DFT results

| Crystal | Space group | System | Theory | Weiss temperature θ from exchange constants fitted to HSE06 spin-configuration energies [K] | experiment |
|---|---|---|---|---|---|
| HoMnO3 | Pnma | transition: Curie | HSE06 fit to orders | 23 | Curie-Weiss temperature = -23 K (orthorhombic, magnetic susceptibility) |
| Ti2VO5 | C2/c | transition: Néel | HSE06 fit to orders | -26 | - |
| delafossite cuprous ferrite | R-3m | transition: Néel | HSE06 fit to orders | 32 | - |